Computed values

hydroxylated monoclinic HfO2(001), with 7.6 bridging OH per nm², surface Hf atom (bonded to 6 O, and to F of the adsorbate; 1.1 Å below the adsorbate-free surface's top heavy atom) beside reacted ClF3 (split into ClF2 (on Hf and O) and F (on Hf)), coverage 0.95 per nm² / HSE06 ΔSCF on r²SCAN+rVV10 geometries (remark: its lab check passed, but had no case like this; other products may be lower; less sure for a transition metal in a compound) / core-level Hf 4f7/2 binding-energy shift (relative to the substrate's own line): 0.71 eV